Computed values

## tetragonal (P4mm) PbTiO3(001) sandwiched between short-circuited Pt(001) electrodes, 17 cation planes thick, ending in PbO, fcc Pt strained to fit the film, abrupt single-domain model, with Ca in place of all the outermost cations at its top interface, polarized away from the top interface, planes counted from the interface that the polarization points away from
r2SCAN+rVV10 results
remark: not checked against measurements
PDOS of cation plane 13 at the Fermi level: 6.4e-05 per eV per cation
PDOS of cation plane 14 at the Fermi level: 0.00057 per eV per cation
PDOS of cation plane 15 at the Fermi level: 0.0025 per eV per cation
PDOS of cation plane 16 at the Fermi level: 0.010 per eV per cation
PDOS of cation plane 17 at the Fermi level: 0.10 per eV per cation